Q: What does r2SCAN+rVV10 give for a 3-atom Mg cluster on hydroxylated monoclinic HfO2(-111), with 2.3 terminal OH and 2.3 bridging OH per nm² (lowest flat-lying form)?
A: The smallest Mg-Mg separation within the cluster is 2.85 Å, the nearest-neighbor distance to a surface O atom is 1.99 Å, the net spin magnetisation of the cluster by Hirshfeld partitioning is 0.6 μB and the energy to detach the cluster from the support with its shape held frozen (positive if bound) is 3.36 eV.

Q: What does r²SCAN give for Be substituting for In (BeIn) in InP (charge -1, Td symmetry, local vibrational mode: the highest of 2, 3-fold degenerate)?
A: The ν_harm is 440 cm^-1 and the harmonic mode frequency ω (64-site supercell, Brillouin zone sampled at one point) is 447 cm^-1.